First-principles data

compound & symmetry & theory & E_f [eV per atom] \\
\hline
K2Na2GaVN4 & No. 13 & DFT (r2SCAN) & -0.49 \\
Cs2MgGeSe4 & P42/nnm & HSE06+D3 & -1.09 \\
TlCdO(OH)2F & No. 4 & HSE06+D3 & -1.21 \\
TiW4N6 & No. 20 & DFT (r2SCAN) & -0.68 \\
La3CuO & Cmcm & DFT (r2SCAN) & -1.25 \\
Ruddlesden-Popper Sr2SnO4 & No. 139 & DFT (r2SCAN) & -2.64 \\
Ti9N10 & No. 81 & DFT (r2SCAN) & -1.84 \\
VSn3 & No. 136 & DFT (r2SCAN) & 0.05 \\